Calculated properties

formula, symmetry, system, method, result
Ta2Co(1 0 1) slab, No. 140, d_slab = 3.8 Å, DFT-PBEsol, DOS within ~0.2 eV of E_F 1.245 states/eV per atom
La2TeI2, R-3m, "sheet, 2 layers", revPBE+D3(BJ), DOS within ~0.2 eV of E_F 0.476 states/eV per atom
VSiC2, No. 160, -, DFT-PBE, DOS within ~0.2 eV of E_F 0.520 states/eV per atom; mean Fermi velocity ⟨v_F⟩ 2.612 10⁵ m/s
hcp Y, P63/mmc, "(10-10) surface, 15.6 Å film", r2SCAN+rVV10, DOS within ~0.2 eV of E_F 1.759 states/eV per atom